Calculated properties

crystal; symmetry; functional; remark; result
tetragonal B2 La3 N3 Ni2; I4/mmm; r²SCAN; -; bulk modulus 153 GPa
R-3m CaGa2As2(10-14) on Immm CsS(101); -; r2SCAN+rVV10; -; "work of separation 0.470 J/m²; shortest distance across 2.44 Å; interface dipole 3.06 eV"
Sr3V2O8(0001)/AlF3(0001) interface; -; r2SCAN+rVV10; -; "work of separation 0.243 J/m²; shortest distance across 2.72 Å; interface dipole -0.138 eV"
CaB2O4(101)/SrSe(100) interface; -; r2SCAN+rVV10; -; "work of separation 0.586 J/m²; shortest distance across 2.57 Å; interface dipole -0.102 eV"
double perovskite Ca2AlTaO6; -; r²SCAN; -; "shear modulus 113 GPa; Young's modulus 283 GPa"
Ta3Ru/a-ZrO2 interface; -; r²SCAN; a learned potential made the glass; "work function of the parted electrode 4.04 eV; unrelaxed work of separation 3.41 J/m²"
PtTe2 on MoTeSe; -; r2SCAN+rVV10; -; "binding energy 16.2 meV/Å²; spacing 3.58 Å; interface dipole -0.0997 eV"
As2SO6(001)/Ca2Ge(001) interface; -; r2SCAN+rVV10; -; "work of separation 1.80 J/m²; shortest distance across 2.26 Å; interface dipole 2.32 eV"
hexagonal C(0001)/CuS2(100) interface; -; r2SCAN+rVV10; -; "work of separation 0.339 J/m²; shortest distance across 3.27 Å; contact potential -1.26 eV"
YGe3(010)/BP(100) interface; -; r2SCAN+rVV10; -; shortest distance across 2.04 Å
Cd(0001)–ZnF2(110) interface; -; r2SCAN+rVV10; -; spacing 2.14 Å
MgxZn1−xO (x = 0.3125)/CdxZn1−xO (x = 0.125) interface on a (0001) In0.3125Al0.6875N substrate; -; HSE06 with spin–orbit coupling; -; "electron barrier from the first layer into the second -0.707 eV; calculated first layer's gap 3.15 eV; calculated second layer's gap 2.13 eV"